First-principles data

HSE06-D3(BJ) on r2SCAN+rVV10 geometries predicts that a free-standing graphene sheet with one N atom on it and a V_6 pore (one missing hexagon) whose 6 edge atoms are replaced by O (remark: barely checked against measurements; bonds of the sheet break open; new bonds form within the sheet) has a formation energy at the deepest site with ½ N₂ as reference of 1.87 eV and an energy of the deepest site relative to adsorption on the pristine sheet of -2.59 eV.